{"formula": "rutile GeO2", "sg": "#136", "case": "Pt_{Ge} defect, charge +1, spin 1/2, about D2h symmetry, nucleus: Ge with 6 O at 1.87 to 1.93 Å, 3.47 Å from the atom with the most spin, mean of 4 alike", "xc": "r²SCAN on HSE06 geometries", "remark": "the isotropic part lacks core polarization", "isotropic hyperfine coupling A_iso of the ⁷³Ge nucleus [MHz]": 1.05, "b(⁷³Ge) (hyperfine tensor with A∥ = a + 2b) [MHz]": -0.02}
{"formula": "diamond-cubic Ge", "case": "Va_{Ge}-Ga_{Ge} associate, at the measured lattice, charge 0, spin 1/2, about Cs symmetry, nucleus: Ge with 4 Ge at 2.45 to 2.46 Å, 6.29 Å from the atom with the most spin, mean of 2 alike", "xc": "PBEsol on HSE06 geometries", "remark": "sensitive to the k-mesh; rough, as it's sensitive to the k-mesh; the isotropic part lacks core polarization", "isotropic hyperfine coupling A_iso of the ⁷³Ge nucleus [MHz]": -5.75, "b(⁷³Ge) (hyperfine tensor with A∥ = a + 2b) [MHz]": -0.76}